{"compound": "La2MgPt3Zn4", "space_group": "P-4m2, tetragonal", "method": "DFT (r2SCAN)", "zinc 3d occupation number per atom": 10, "centre of gravity of the occupied Zn 3d states with respect to the Fermi energy [eV]": -7.44}
{"compound": "YPd3As2", "space_group": "C2/m, monoclinic", "method": "DFT (r2SCAN)", "yttrium 4d occupation number per atom": 2.0, "centre of gravity of the occupied Y 4d states with respect to the Fermi energy [eV]": -3.00, "palladium 4d occupation number per atom": 9.2, "centre of gravity of the occupied Pd 4d states with respect to the Fermi energy [eV]": -3.54, "arsenic 4s occupation number per atom": 1.6, "centre of gravity of the occupied As 4s states with respect to the Fermi energy [eV]": -12.12}
{"compound": "C17H17NO2S", "space_group": "P-1", "method": "r²SCAN+rVV10", "carbon 2p occupation number per atom": 2.9, "occupied C 2p band centre relative to the VBM [eV]": -4.83, "hydrogen 1s occupation number per atom": 0.7, "occupied H 1s band centre relative to the VBM [eV]": -5.62, "oxygen 2p occupation number per atom": 4.8, "occupied O 2p band centre relative to the VBM [eV]": -4.08}
{"compound": "MnRhSn", "space_group": "P63/mmc, hexagonal", "method": "DFT (r2SCAN)", "manganese 3d occupation number per atom": 5.5, "centre of gravity of the occupied Mn 3d states with respect to the Fermi energy [eV]": -3.28, "rhodium 4d occupation number per atom": 8.6, "centre of gravity of the occupied Rh 4d states with respect to the Fermi energy [eV]": -2.66, "tin 5s occupation number per atom": 1.4, "centre of gravity of the occupied Sn 5s states with respect to the Fermi energy [eV]": -8.52}
{"compound": "CrRhIr2", "space_group": "Ama2, orthorhombic", "method": "DFT (r2SCAN)", "chromium 3d occupation number per atom": 5.0, "centre of gravity of the occupied Cr 3d states with respect to the Fermi energy [eV]": -2.54, "rhodium 4d occupation number per atom": 8.2, "centre of gravity of the occupied Rh 4d states with respect to the Fermi energy [eV]": -3.37, "iridium 5d occupation number per atom": 7.8, "centre of gravity of the occupied Ir 5d states with respect to the Fermi energy [eV]": -3.84}
{"compound": "Rb3Tl3HgF8", "space_group": "R-3m, rhombohedral", "method": "DFT (r2SCAN)", "rubidium 4p occupation number per atom": 6.0, "occupied Rb 4p band centre relative to the VBM [eV]": -8.60, "thallium 6s occupation number per atom": 1.8, "occupied Tl 6s band centre relative to the VBM [eV]": -2.37, "thallium 6p occupation number per atom": 0.5, "occupied Tl 6p band centre relative to the VBM [eV]": -2.61}
{"compound": "Ag3Te2", "space_group": "P-421m, tetragonal", "method": "r²SCAN+rVV10", "silver 4d occupation number per atom": 9.8, "centre of gravity of the occupied Ag 4d states with respect to the Fermi energy [eV]": -4.40, "tellurium 5s occupation number per atom": 1.9, "centre of gravity of the occupied Te 5s states with respect to the Fermi energy [eV]": -11.39, "tellurium 5p occupation number per atom": 4.6, "centre of gravity of the occupied Te 5p states with respect to the Fermi energy [eV]": -2.76}
{"compound": "K4Zn2GeSi", "space_group": "Amm2, orthorhombic", "method": "DFT (r2SCAN)", "germanium 4p occupation number per atom": 4.1, "occupied Ge 4p band centre relative to the VBM [eV]": -1.33, "silicon 3p occupation number per atom": 4.1, "occupied Si 3p band centre relative to the VBM [eV]": -1.37}
{"compound": "Sr3LaFe4O12", "space_group": "Im-3m, cubic", "method": "r²SCAN+U", "lanthanum 5d occupation number per atom": 1.1, "centre of gravity of the occupied La 5d states with respect to the Fermi energy [eV]": -3.29, "lanthanum 4f occupation number per atom": 0.2, "centre of gravity of the occupied La 4f states with respect to the Fermi energy [eV]": -2.34, "iron 3d occupation number per atom": 5.6, "centre of gravity of the occupied Fe 3d states with respect to the Fermi energy [eV]": -6.35}
{"compound": "C10H13ClN4O3", "space_group": "P-1, triclinic", "method": "r²SCAN+rVV10", "carbon 2p occupation number per atom": 2.5, "occupied C 2p band centre relative to the VBM [eV]": -5.73, "hydrogen 1s occupation number per atom": 0.6, "occupied H 1s band centre relative to the VBM [eV]": -5.80, "oxygen 2p occupation number per atom": 4.7, "occupied O 2p band centre relative to the VBM [eV]": -3.12}
{"compound": "Rb2CeAcTe4", "space_group": "P2/m, monoclinic", "method": "r²SCAN+rVV10", "rubidium 4p occupation number per atom": 6.0, "occupied Rb 4p band centre relative to the VBM [eV]": -11.41, "cerium 5d occupation number per atom": 1.7, "cerium 4f occupation number per atom": 1.2, "occupied Ce 4f band centre relative to the VBM [eV]": -0.14, "actinium 6d occupation number per atom": 1.8}
{"compound": "CaCuIn6", "space_group": "P4/mmm, tetragonal", "method": "DFT (r2SCAN)", "copper 3d occupation number per atom": 9.7, "centre of gravity of the occupied Cu 3d states with respect to the Fermi energy [eV]": -3.58, "indium 5s occupation number per atom": 1.1, "centre of gravity of the occupied In 5s states with respect to the Fermi energy [eV]": -5.94, "indium 5p occupation number per atom": 2.2, "centre of gravity of the occupied In 5p states with respect to the Fermi energy [eV]": -3.35}
{"compound": "NaIrCl4", "space_group": "C2/m, monoclinic", "method": "r²SCAN+rVV10", "iridium 5d occupation number per atom": 7.4, "occupied Ir 5d band centre relative to the VBM [eV]": -2.37, "chlorine 3p occupation number per atom": 5.4, "occupied Cl 3p band centre relative to the VBM [eV]": -3.37}
{"compound": "NiPtZn2", "space_group": "P4/mmm", "method": "DFT (r2SCAN)", "nickel 3d occupation number per atom": 9.0, "centre of gravity of the occupied Ni 3d states with respect to the Fermi energy [eV]": -1.43, "platinum 5d occupation number per atom": 9.3, "centre of gravity of the occupied Pt 5d states with respect to the Fermi energy [eV]": -3.63, "zinc 3d occupation number per atom": 10, "centre of gravity of the occupied Zn 3d states with respect to the Fermi energy [eV]": -7.44}
{"compound": "La2PtAu3Sn4", "space_group": "P-4m2", "method": "DFT (r2SCAN)", "lanthanum 5d occupation number per atom": 2.1, "centre of gravity of the occupied La 5d states with respect to the Fermi energy [eV]": -2.34, "lanthanum 4f occupation number per atom": 0.2, "centre of gravity of the occupied La 4f states with respect to the Fermi energy [eV]": -1.68, "platinum 5d occupation number per atom": 9.1, "centre of gravity of the occupied Pt 5d states with respect to the Fermi energy [eV]": -3.18}
{"compound": "Ni3PdO", "space_group": "Pm-3m, cubic", "method": "DFT (r2SCAN)", "nickel 3d occupation number per atom": 8.7, "centre of gravity of the occupied Ni 3d states with respect to the Fermi energy [eV]": -1.82, "palladium 4d occupation number per atom": 9.4, "centre of gravity of the occupied Pd 4d states with respect to the Fermi energy [eV]": -2.78, "oxygen 2p occupation number per atom": 5.0, "centre of gravity of the occupied O 2p states with respect to the Fermi energy [eV]": -8.23}